PBEsol on r2SCAN geometries gives Mo_i in a-SiBCN:H (8% H) (charge +2, Fermi level at the gap centre, ⟨lowest-energy site⟩ averaged over the simulation cells) (remark: not checked against measurements; the glass is a bond-switching model; charge or spin leaves the guest in some cells; the guest binds to a flaw of the glass in some cells; the glass settled further in some cells; this method may prefer other sites) a solution energy (against bulk Mo) of 2.40 eV and a solution energy (against a free Mo atom) of -4.72 eV.

PBEsol ΔSCF on r2SCAN+rVV10 geometries predicts that a C atom (in C2H3O2; bonded to 3 H and C) of reacted acetic acid (split into C2H3O2 (on Hf) and H (on O)) on F-terminated amorphous HfO₂ (6.7 F nm⁻²) (surface concentration Γ = 0.84 nm⁻²) (remark: its lab check passed, but had no case like this; one small patch, and a learned potential made the glass; the surface is metastable, as it has a lower form; other products may be lower) has a core-level C 1s binding energy (from the vacuum level of the adsorbate-free surface, calibrated to one measured line) of 291.06 eV.